First-principles data

Task: estimate the DFT-r2SCAN result for tetragonal SrCu2Sb2 (space group #129).
Answer: E_f -0.5 eV per atom